Simulation summary

With r²SCAN, we obtain for HfNiIrZn (space group #119) a width of hyperbolic range of 0.00 eV and a mean interband ε2 from 800 to 2500 nm of 29.
Calculations on Ca₂Pd₂Zn₃ (space group #12) with r²SCAN yield a width of hyperbolic range of 0.00 eV and a mean interband ε2 from 800 to 2500 nm of 40.
Calculations on Sc₄Pd₂Cu₃ (space group #12) with r²SCAN yield a width of hyperbolic range of 0.00 eV and a mean interband ε2 from 800 to 2500 nm of 32.
Calculations on Y₃Pd₅ (space group #63) with r²SCAN yield a width of hyperbolic range of 0.00 eV and a mean interband ε2 from 800 to 2500 nm of 33.